Computed values

clean (101) face of TiO2 in the anatase structure, surface Ti atom (bonded to 5 O, and to Cl of the adsorbate; 0.7 Å below the adsorbate-free surface's top heavy atom; one of 2 alike) beside reacted MoOCl4 (split into Cl3MoO (on O and Ti) and Cl (on Ti)), adsorbate coverage of 0.86 per nm²; r²SCAN ΔSCF on r²SCAN+rVV10 geometries (remark: its lab check passed, but had no case like this; other products may be lower; less sure for a transition metal in a compound); Ti 2p3/2 chemical shift referenced to the substrate's own Ti 2p3/2 line: -0.18 eV; Ti 2p3/2 initial-state shift vs. the substrate line: -0.29 eV; ΔBE_final(Ti 2p3/2) vs. substrate peak: 0.11 eV
amorphous InGaZnO4 with 6.9 OH per nm², Ti atom (in Cl3Ti; bonded to 3 Cl, and to 2 O of the surface) of the adsorbed product of the step O-H* + TiCl4 → O-TiCl3* + HCl, coverage 0.86 per nm²; r²SCAN ΔSCF on r²SCAN+rVV10 geometries (remark: not checked against measurements; one small patch, and a learned potential made the glass; the surface is metastable, as it has a lower form; the product may have lower forms; less sure, as electrons probably drifted into a level that the hole pulls down; less sure for a transition metal in a compound); ΔEB(Ti 2p3/2) relative to Ti bound to 4 Cl in TiCl4(g): -2.25 eV; final-state contribution to the Ti 2p3/2 core-level shift relative to Ti bonded to 4 Cl in gas-phase TiCl4: -1.16 eV